compound, symmetry, case, functional, remark, defect formation energy [eV]
ordered In0.75Ga0.25As, P-4m2, "neutral In-on-Ga antisite defect (In_Ga), 32-atom cell, from the pure elements", r2SCAN+D4, doubtful: it includes the strain energy of another functional's geometry, -0.04
Ti5Rh3, Im-3m, "neutral Rh vacancy, 32-atom cell, Rh-rich", MACE-MPA-0 (machine-learned potential), -, 3.00
ordered SnS1.5Te0.5, P3m1, "neutral interstitial Sn (Sn_i), 24-atom cell, from the pure elements", SCAN, doubtful: it includes the strain energy of another functional's geometry, 0.33
Cd3Pb3S5Se, P1, "neutral S-on-Pb antisite defect (S_Pb) (site 1 of 3), 24-atom cell, from the pure elements", r²SCAN, -, 2.30
Mo4Hf2CN5, C2, "neutral Mo-on-Hf antisite defect (Mo_Hf), 36-atom cell, from the pure elements", rMS-RPBEl, doubtful: it includes the strain energy of another functional's geometry, 1.79
VHf5C2N4, P3m1, "neutral Hf-on-vanadium antisite defect (Hf_V), 48-atom cell, from the pure elements", r2SCAN+D3(BJ)-ATM, doubtful: it includes the strain energy of another functional's geometry, -1.72
PdYAs, P31m, "neutral Pd vacancy defect (Vac_Pd), 27-atom cell, from the pure elements", MACE-MPA-0 (machine-learned potential), -, 1.06
Pt14CoV, P4/mmm, "neutral Co-on-Pt antisite defect (Co_Pt) (site 3 of 5), 32-atom cell, from the pure elements", r²SCAN, doubtful, 0.06
TaHf2S5Te, P3m1, "neutral interstitial Hf (Hf_i), 36-atom cell, from the pure elements", rVV10, -, -1.15
CoRh2Hf, P4/mmm, "neutral Co-on-Hf antisite defect (Co_Hf), 32-atom cell, from the pure elements", MACE-MPA-0 (machine-learned potential), -, 3.02
PtAgBi2O6, R3, "neutral H interstitial, 30-atom cell, from the pure elements", GGA-PBEsol, -, -0.99
ZrTaC2, P3m1, "neutral C vacancy (site 3 of 6), 36-atom cell, from the pure elements", PET-MAD-S 1.6 (machine-learned potential), -, 0.98
GaAgSc2, P4/mmm, "neutral Ag-on-Ga antisite defect (Ag_Ga), 32-atom cell, from the pure elements", PET-MAD-S 1.6 (machine-learned potential), -, 0.58
In4GaAl3Sb8, R3m, "neutral Ga-on-In antisite (site 1 of 2), 32-atom cell, from the pure elements", GGA-PBEsol, -, -0.09
ScSb, P63/mmc, "neutral Sb vacancy defect (Vac_Sb) (site 1 of 2), 32-atom cell, Sb-rich", r²SCAN, -, 3.50
Cu2LuSi2, I4/mmm, "neutral Si vacancy defect (Vac_Si), 25-atom cell, from the pure elements", GGA-PBEsol, -, 2.17
AlRh3Ca2Si4, P-4m2, "neutral Si vacancy defect (Vac_Si) (site 1 of 3), 30-atom cell, from the pure elements", HSE, doubtful: it includes the strain energy of another functional's geometry, 1.58
HfGe3O8, C2/m, "neutral O vacancy (site 3 of 3), 36-atom cell, from the pure elements", HSE, doubtful: it includes the strain energy of another functional's geometry, 4.88
Ga5Zn3, R-3m, "neutral Zn vacancy defect (Vac_Zn), 32-atom cell, Ga-rich", PET-MAD-S 1.6 (machine-learned potential), -, 0.33
AlGa2InSb4, P-42m, "neutral Al vacancy defect (Vac_Al), 32-atom cell, from the pure elements", r2SCAN+D4, -, 2.62
GaPtSr, P-6m2, "neutral C at an interstitial site (C_i), 24-atom cell, from the pure elements", SevenNet-0 (machine-learned potential), -, 1.36
BeCs2O2, C2/m, "neutral H at an interstitial site (H_i), 30-atom cell, from the pure elements", HSE, doubtful: it includes the strain energy of another functional's geometry, 1.45
ordered InP0.375As0.625, R3m, "neutral In vacancy defect (Vac_In) (site 3 of 8), 48-atom cell, from the pure elements", r²SCAN, doubtful, 4.65
Nb2GaN, P63/mmc, "neutral B interstitial, 32-atom cell, from the pure elements", r²SCAN, doubtful: it relaxed to a cell whose proportions differ from the given one's by over 8%, 2.70